tetragonal SrTiN₂ in I4̄2d, tetragonal by r2SCAN -> crystallographic density Dx 4.36 g/cc, energy relative to the most stable decomposition products 113 meV/atom, cohesive energy 5.51 eV per atom
orthorhombic Ac₂RuZn in Amm2, orthorhombic by PBEsol -> formation energy per atom -0.13 eV per atom
trigonal Li₇Ba₃Au₂ in P3̄m1, trigonal by r2SCAN -> cell volume per atom 29.7 Å³/atom
ScTiIr5P2 in P4/mmm by r²SCAN, from the optical spectrum -> plasma frequency of the conduction electrons 3.51 eV
hexagonal Na₃Li₄Zn₃Cl₁₃ in P6₃, hexagonal by HSE06 -> theoretical bandgap 5.92 eV
orthorhombic antimonyl iodide (SbOI) in Pnma, orthorhombic by r2SCAN -> electronic part of the relative permittivity (εel) 5.61
hexagonal La₃IrPt₂Sn₃ in P6̄2m, hexagonal by linear response in PBEsol -> electron-phonon coupling strength 0.22
hexagonal Mg₃PdZn₃Al₂ in P6̄2m, hexagonal by r²SCAN, for the best-conducting or the mean polarisation -> lowest plasmon energy (best-conducting or mean polarization) 12.51 eV